First-principles data

Compound	Case	Method	Remark	Defect charge q stable over the whole InAs bandgap [e]
In_As point defect near the HfO2/In-terminated InAs(001) heterointerface	8.2 Å into the InAs from interface 1, the upper cation-terminated (001) face of InAs against HfO2, at a site bonded to 4 In	r2SCAN meta-GGA	one site in one model; shallow levels aren't counted	1